At the PBE level, trigonal ScCu2InO4 (P-3m1) (+1% biaxial strain in the (0001) plane) shows an energy relative to the unstrained structure of 1.632 meV/atom and an average in-plane stress (tensile positive) of 1.886 GPa. According to MACE-MPA-0 (machine-learned potential), SnSi2O6 (C222) has an atomic volume of 16.5 Å³/atom. According to LDA (VWN), orthorhombic TaRuNiCo (Pmmm) has a theoretical VBM–CBM gap of 0.00 eV. At the LAK level, InScN2 (P3m1) (remark: doubtful) shows a directionally averaged hole effective mass (harmonic mean) of 1.323 mₑ. At the MACE-MPA-0 (machine-learned potential) level, CrMoN2 (Pmm2) shows a Hill-averaged shear modulus GH of 163.9 GPa, an isotropic Young's modulus in the Voigt–Reuss–Hill (VRH) scheme of 424.6 GPa, a VRH Poisson's ratio of 0.295, a longitudinal sound speed in the polycrystalline material of 8.383 km s⁻¹, a vt (polycrystal) of 4.519 km s⁻¹ and a Debye temperature from elastic constants of 719.4 K. At the r2SCAN level, orthorhombic ordered TiVSi1.5Ge0.5 (Pmmm) shows a formation energy per atom of -0.37 eV per atom. At the PBEsol level, hexagonal Al3V3N8 (P-6) (-1.6% uniaxial strain along [1-100]) (remark: doubtful) shows a density of states N(E) averaged over approximately EF ± 0.4 eV of 0.163 states/eV per atom. According to PBE, α-quartz silica (+1% biaxial strain in the (0001) plane, other dimensions held) (remark: doubtful) has a directionally averaged hole effective mass (harmonic mean) of 3.464 mₑ.